diamond cubic Si (space group Fd-3m), As on Si's site next to Zn on Si's site, charge +1, spin 1, about C3v symmetry, nucleus: Si with 4 Si at 2.35 to 2.36 Å, 7.7 Å from the atom with the most spin, mean of 6 alike by HSE06 (remark: the ground state is unsure; probably depends on the cell's size; the isotropic part lacks core polarization) -> ²⁹Si principal hyperfine coupling constant (smallest in magnitude) 0.00 MHz, ²⁹Si hyperfine parameter A$_2$ (principal values ordered by magnitude) -0.16 MHz, largest-magnitude principal value of the ²⁹Si hyperfine tensor -3.51 MHz
β-silicon nitride, Mn substituting for Si, charge -1, spin 2, about Cs symmetry, nucleus: Si with 4 N at 1.69 to 1.74 Å, 3.04 Å from the atom with the most spin by HSE06 (remark: the isotropic part lacks core polarization) -> ²⁹Si principal hyperfine coupling constant (smallest in magnitude) -4.75 MHz, ²⁹Si hyperfine parameter A$_2$ (principal values ordered by magnitude) -5.07 MHz, largest-magnitude principal value of the ²⁹Si hyperfine tensor -6.91 MHz
orthorhombic disilicon dinitride oxide (space group Cmc2$_1$), Sn substituting for Si, charge -1, spin 1/2, about C1 symmetry, nucleus: Si with 1 O at 1.62 Å and 3 N at 1.72 to 1.75 Å, 3.02 Å from the atom with the most spin by HSE06 (remark: this charge is never the stable one; the isotropic part lacks core polarization) -> ²⁹Si principal hyperfine coupling constant (smallest in magnitude) 10.3 MHz, ²⁹Si hyperfine parameter A$_2$ (principal values ordered by magnitude) 12.7 MHz, largest-magnitude principal value of the ²⁹Si hyperfine tensor 12.9 MHz
4H-SiC (space group P63mc), N on C's site next to interstitial H, 4H polytype, charge +1, spin 1/2, on the quasi-cubic site of C, about Cs symmetry, nucleus: Si with 4 C at 1.88 to 1.89 Å, 3.99 Å from the atom with the most spin by HSE06 (remark: this charge is never the stable one; the isotropic part lacks core polarization) -> ²⁹Si principal hyperfine coupling constant (smallest in magnitude) -20.9 MHz, ²⁹Si hyperfine parameter A$_2$ (principal values ordered by magnitude) -21.2 MHz, largest-magnitude principal value of the ²⁹Si hyperfine tensor -29.0 MHz
α-quartz silica (space group P3$_2$21), Al substituting for Si, charge +1, spin 1, about C2 symmetry, nucleus: Si with 4 O at 1.60 to 1.63 Å, 3.87 Å from the atom with the most spin, mean of 2 alike by HSE06 (remark: HSE06, which gave the structure, may spread the hole too far; the isotropic part lacks core polarization) -> ²⁹Si principal hyperfine coupling constant (smallest in magnitude) 1.58 MHz, ²⁹Si hyperfine parameter A$_2$ (principal values ordered by magnitude) 2.31 MHz, largest-magnitude principal value of the ²⁹Si hyperfine tensor 2.35 MHz